Computed values

1. the reaction CHCHC(CC)CHCHCC* → CCHC(CC)CHCHCC* + H* on Ru(0001): harmonic transition-state theory on RPBE//rev-vdW-DF2 log10 of the forward rate constant in s⁻¹ (200 °C) 11.1, log10 of the forward rate constant in s⁻¹ (300 °C) 11.5, log10 of the forward rate constant in s⁻¹ (400 °C) 11.8, log10 of the backward rate constant in s⁻¹ (300 °C, per site at unit coverages) 8.5
2. Mo–H bond cleavage in adsorbed MoH on Mo(321), leaving Mo* and H*: harmonic transition-state theory on optB88-vdW//rev-vdW-DF2 (remark: the same calculation in rev-vdW-DF2 missed its lab check on barriers) log10 of the forward rate constant in s⁻¹ (200 °C) 11.8, log10 of the forward rate constant in s⁻¹ (300 °C) 12.0, log10 of the forward rate constant in s⁻¹ (400 °C) 12.2, log10 of the backward rate constant in s⁻¹ (300 °C, per site at unit coverages) 11.1